First-principles data

Task: estimate the r2SCAN+rVV10 result for the reaction N-H* + Ta(NMe2)5 → N-Ta(NMe2)4* + HNMe2 (first ligand exchange) on β-Si3N4(0001) with 6.0 NH2 and 6.0 NH per nm² (1.50 nm² cell).
Answer: length of the new Ta-N bond in the product 1.99 Å